First-principles data

ZrSrSi$_{2}$O$_{7}$ (C2, no. 5), +1% (001) biaxial strain by MGGAC -> theoretical band gap 5.40 eV
Hf2ZrS2Se4 (C2/m), -3% biaxial strain in the (001) plane, other dimensions held by DD-RSH-CAM -> theoretical band gap 0.91 eV
Sr$_{2}$BaS$_{3}$ (Immm, no. 71) by LAK -> theoretical band gap 2.20 eV
Ru$_{2}$CaS$_{4}$O$_{2}$ (C2, no. 5) by HSE12 -> theoretical band gap 0.00 eV
La$_{2}$SeSCl$_{2}$ (Pmn2$_{1}$, no. 31) by optB88-vdW -> theoretical band gap 1.51 eV
SnSi$_{3}$ (P3m1, no. 156), at 1 GPa by WC -> theoretical band gap 0.00 eV
GaZnBa (P6$_{3}$/mmc, no. 194) by vdW-DF3-opt1 -> theoretical band gap 0.00 eV
L12 Ni3Ge (Pm-3m) by rev-vdW-DF2 -> theoretical band gap 0.00 eV